Calculated properties

OH-terminated SiO2(101) (α-cristobalite, single silanols, 4.9 OH nm⁻²), etch step (*O)3HfF + H2O(g) → (*O)2HfF(OH)···*OH (H2O adding across the Hf-O back bond; Hf in place of the reacting Si atom), 1.63 nm² cell; r²SCAN+rVV10; length of the new hafnium–oxygen bond in the reaction product 2.01 Å; length of the new oxygen–hydrogen bond in the reaction product 0.99 Å